Simulation summary

| Crystal | Case | Method | Remark | Result |
|---|---|---|---|---|
| iron at the Σ3 (111)[1-10] symmetric tilt grain boundary in fcc copper | Cu substitutional site, 2.1 Å off the boundary plane, 1 solute/0.66 nm² | r2SCAN meta-GGA | this method missed its lab check | segregation energy from a substitutional site in bulk Cu (negative if bound) 0.00 eV |
| Pb at the Cu(111)/TiN(111) coincidence interface with N-terminated TiN | interfacial solute density of one atom per 0.66 nm², 4:3 surface cells in coincidence at 30°, TiN side strained by -2.4% and -2.4% | DFT (PBEsol) | not checked against measurements; an idealized interface, with no sites tried inside the TiN | segregation energy from a substitutional site in bulk Cu (negative if bound) (most stable site) 0.05 eV |